DFT results

* 3C-SiC [F-43m], (110) surface, 20.0 Å film, hydrogen-capped: HSE06@PBE ionization energy 5.67 eV
* Mg2ZnS3(11-20) surface [P-3m1], 9.1 Å thick: PET-MAD-S 1.6 (machine-learned potential) E_surf 0.94 J/m²
* TiCu [P-6m2]: PBE unit-cell parameter a 2.713 Å, lattice parameter c 4.565 Å
* Na6ZnSn2(010) surface [C2/m], 5.5 Å thick: r2SCAN EA 2.22 eV